Computed values

the transition state in the aqueous oxidation of the Ge-H bond of GeH3-H by H2O2 with HCl, 3 further explicit waters, etchant at 1 mol/L, its parts already together, one-step oxidation; at this point: Ge-O forms, H-O forms, Ge-H breaks and O-O breaks by B3LYP-D4/C-PCM -> Ge–H distance to the leaving group 1.624 angstrom, imaginary frequency (absolute value) 820 cm^-1, incipient Ge–O bond length 2.999 angstrom, angle between the incoming and leaving groups at the reaction center 9 deg
gas-phase silyl-transfer TS leading from the reactants GeH$_{4}$ and SiHCl$_{3}$ to the products GeH$_{3}$SiCl$_{3}$ and H$_{2}$, on the singlet surface by ωB97X-D3(BJ) -> Ge-H distance (breaking bond) 1.86 angstrom, MBO(Ge–H) for the breaking bond 0.25, H-Si distance (breaking bond) 1.63 angstrom, MBO(H–Si) for the breaking bond 0.54, d(Ge–Si) of the forming bond 2.65 angstrom, Mayer bond order of the forming Ge-Si bond 0.56